Calculated properties

BN, two-dimensional crystal
functional: r2SCAN
direction-averaged hole mass m<sub>h</sub> (harmonic mean): 0.654 m0

Si3GeO8 [Pmmm], +0.5% uniaxial strain along [100]
functional: LDA
direction-averaged hole mass m<sub>h</sub> (harmonic mean): 1.253 m0

W2Mo2S3Se5 [P3m1], -3% biaxial strain in the (0001) plane, other dimensions held
functional: GLLB-SC
direction-averaged hole mass m<sub>h</sub> (harmonic mean): 1.293 m0

trigonal HfSiC<sub>2</sub> [P3m1]
functional: PBE
direction-averaged hole mass m<sub>h</sub> (harmonic mean): 0.803 m0

monoclinic ScB<sub>7</sub>N<sub>8</sub> [Cm], +2% strain applied along the [010] axis
functional: PBE+D3(BJ)
remark: doubtful
direction-averaged hole mass m<sub>h</sub> (harmonic mean): 1.865 m0

tetragonal NaLaSn<sub>2</sub>O<sub>6</sub> [I-42m]
functional: PBE
remark: doubtful
direction-averaged hole mass m<sub>h</sub> (harmonic mean): 1.559 m0

hexagonal In<sub>2</sub>SeS [P-6m2]
functional: LDA
remark: doubtful: the gap is so narrow that the bands may be inverted
direction-averaged hole mass m<sub>h</sub> (harmonic mean): 0.079 m0

cubic TiGeO<sub>4</sub> [F-43m]
functional: PBEsol+U
remark: doubtful
direction-averaged hole mass m<sub>h</sub> (harmonic mean): 2.198 m0

SnGeHf2O6, sheet
functional: SCAN
direction-averaged hole mass m<sub>h</sub> (harmonic mean): 1.475 m0

orthorhombic Sr<sub>2</sub>HfTiO<sub>6</sub> [Pmm2], +3% equibiaxial strain in (001)
functional: r2SCAN
remark: doubtful
direction-averaged hole mass m<sub>h</sub> (harmonic mean): 1.458 m0
E<sub>strained</sub> − E<sub>unstrained</sub>: 25.39 meV/atom

orthorhombic Pb<sub>2</sub>HfSnO<sub>6</sub> [Pmm2]
functional: PBE+U
remark: doubtful
direction-averaged hole mass m<sub>h</sub> (harmonic mean): 0.689 m0

MoW<sub>3</sub>S<sub>2</sub>Se<sub>6</sub>, two-dimensional crystal, ε<sub>biax</sub> = -1% in plane
functional: PBE
direction-averaged hole mass m<sub>h</sub> (harmonic mean): 0.511 m0

orthorhombic Ba<sub>2</sub>SrTi<sub>3</sub>O<sub>9</sub> [Amm2]
functional: PBEsol
remark: doubtful
direction-averaged hole mass m<sub>h</sub> (harmonic mean): 1.177 m0

orthorhombic LiInSe<sub>2</sub>, -3% equibiaxial strain in (010)
functional: PBEsol+D3
direction-averaged hole mass m<sub>h</sub> (harmonic mean): 0.434 m0

tetragonal HfZrSi<sub>2</sub>S<sub>8</sub> [I-4m2]
functional: r2SCAN
direction-averaged hole mass m<sub>h</sub> (harmonic mean): 0.983 m0

tetragonal LiBaGaP<sub>2</sub> [I-4m2], -1% strain applied along the [001] axis
functional: PBEsol
remark: doubtful: the gap is so narrow that the bands may be inverted
direction-averaged hole mass m<sub>h</sub> (harmonic mean): 0.248 m0

ScInAlN3 [P3m1], -2.25% biaxial strain in the (10-10) plane, other dimensions held
functional: PBE
direction-averaged hole mass m<sub>h</sub> (harmonic mean): 0.681 m0

cubic Ge<sub>3</sub>N<sub>4</sub> [I-43d]
functional: PBE
remark: doubtful
direction-averaged hole mass m<sub>h</sub> (harmonic mean): 1.534 m0

rhombohedral Sc<sub>2</sub>InGa<sub>2</sub>N<sub>5</sub> [R-3m]
functional: LAK
direction-averaged hole mass m<sub>h</sub> (harmonic mean): 0.747 m0

monoclinic In<sub>3</sub>Se<sub>2</sub>S [Cm]
functional: LDA
direction-averaged hole mass m<sub>h</sub> (harmonic mean): 0.112 m0

monoclinic SnPbO<sub>2</sub> [Cm]
functional: LDA
remark: doubtful
direction-averaged hole mass m<sub>h</sub> (harmonic mean): 1.439 m0

trigonal CdZn<sub>3</sub>SeTe<sub>3</sub> [P3m1], external pressure of 3 GPa
functional: r2SCAN
direction-averaged hole mass m<sub>h</sub> (harmonic mean): 0.318 m0

calcite-type CdCO<sub>3</sub>
functional: PBE
direction-averaged hole mass m<sub>h</sub> (harmonic mean): 1.802 m0

orthorhombic TiSiO<sub>4</sub> [Cmmm]
functional: mBJ
direction-averaged hole mass m<sub>h</sub> (harmonic mean): 2.002 m0